We ran r²SCAN+rVV10 on the reaction HfCl4 → HfCl3* + Cl* at a full inhibitor layer of iodoethane (bound by EtI → C2H4* + I* + ½ H2; 2.5 per nm²) on bare Ru(0001) (1.57 nm² cell) (remark: an unconfirmed saddle; the inhibitors move aside, over an unknown barrier) and found that its q_Bader of the reacting Hf atom at the transition state is 2.17 e and its q_Bader of the reacting Cl atom at the transition state is -0.58 e.
We ran DFT-PBEsol on Sc-doped layered hexagonal AlN (25% of cation sites, layers held flat) (clamped to the wurtzite phase's (0001) plane at +1% biaxial strain, one quasi-random Al36Sc12N48 cell) (remark: not checked against measurements) and found that its cell parameter a is 3.259 Å and its unit-cell dimension along the c axis is 4.404 Å.
We ran LAK on r²SCAN geometries on an O atom (neighbours Ga at 1.83 Å (which has 3 O), Ga at 1.92 Å (5 O), Zn at 1.92 Å (4 O); 3.72 Å from the defect) at an O vacancy holding one H (charge 0; as H on metal; the missing O was bonded to 1 Ga and 2 Zn; nearest metals Zn at 1.9 Å, Ga at 1.9 Å, Zn at 2.2 Å, Ga at 2.8 Å and Zn at 2.9 Å) in amorphous InGaZnO4 (remark: a learned potential made the glass; the structure isn't a minimum in HSE06; this form is never the stable one in HSE06) and found that its s-like net spin within the atom's PAW radius is 0.004 electrons and its p-electron spin moment of the atom within its PAW sphere is 0.076 electrons.
We ran transition-state theory on r²SCAN+rVV10 on the reaction O-H* + Ru(acac)3 → O-Ru(acac)2* + Hacac (Ru(acac)3 = tris(acetylacetonato)ruthenium) at a full inhibitor layer of (dimethylamino)trimethylsilane (bound by SiMe3(NMe2) + H* → SiC3H9* + C2H7N; 0.7 per nm²) on SiOCH model surface of methylated a-SiO₂ (2.8 Si-CH₃/nm², 1.4 OH/nm²) (1.45 nm² cell, gas at 10 Pa) (remark: not checked against measurements; an unconfirmed saddle; crowded by its periodic images; one patch of a glass that a learned potential made; the slab may have a lower form; with estimated vibrations) and found that its k_B T² d ln k/dT for the reaction from the adsorbed state at 250 °C is 1.70 eV, its log10 of the pre-exponential factor for the reaction from the adsorbed state in s⁻¹ at 250 °C is 10.3 and its log k (base 10, k in s⁻¹) for the surface reaction from the adsorbed state at 250 °C is -6.1.
We ran r²SCAN+rVV10 on the etch step (*Si)2(*SiCl)SiCl + Cl2(g) → (*Si)2SiCl2 + *SiCl2 (Cl2 breaking the Si-Si dimer bond) on Si(100)-(2×1):Cl with one Cl on each dimer atom (1.18 nm² cell) (remark: not checked against measurements) and found that its E_ads of the reactant prior to reaction (more negative = stronger binding) is -0.18 eV and its ΔE_rxn (separated reactants → product) is -1.62 eV.
We ran PBE0-D3(BJ) on the gas-phase reaction cyclo[C(CH2CH3)(SiH3)CHCHCHCH] → cyclo[C(CHCH3)CHCHCHCH] + SiH4 (remark: the same calculation in ωB97M-V missed its lab check on main-group barriers) and found that its single-step activation enthalpy at 298 K is 267.2 kJ/mol and its activation entropy ΔS‡ at 298 K, 1 bar, one step is -2 J/(mol K).
When an unsupported 8-cation-layer (001) slab cleaved from ferroelectric o-HfO₂ (Pca21) (polar axis c, with 2 H2O taken up on each face and 1 × (H⁺ taken off on the positive face and H⁺ added on the negative face) per 26 Å² cell) is calculated with LDA on r²SCAN+rVV10 geometries (remark: not checked against measurements; sensitive to the arrangement of H), the vacuum level (VL) offset of the +P face with respect to the −P face is 0.80 eV.
We ran optB88-vdW//r²SCAN+rVV10 on MoCl5 adsorbed on a full inhibitor layer of ethanol (bound by EtOH + OH* → C2H5O* + H2O; 5.4 per nm²) on a-Al₂O₃ with a surface OH coverage of 7.2 per nm² (1.11 nm² cell) (remark: not checked against measurements; one patch of a glass that a learned potential made; the slab has a lower form) and found that its adsorption energy for molecular (undissociated) adsorption, negative if favourable is -1.13 eV.
When a C atom (bonded to O and 2 C, and to Mo of the surface) of intact adsorbed acetylacetone (enol) on pristine molybdenum (110) substrate (coverage 0.89 per nm²) is calculated with r²SCAN ΔSCF on r²SCAN+rVV10 geometries (remark: its lab check passed, but had no case like this), the Fermi-referenced C 1s XPS binding energy calibrated to a single measured peak is 285.94 eV.
When the gas-phase dissociative ionization e⁻ + AlH3(py) → AlH3 + pyridine⁺ + 2 e⁻ (py: pyridine) is calculated with r²SCAN-D4//ωB97X-D3(BJ) (remark: not checked against measurements), the thermochemical onset at 0 K is 10.14 eV.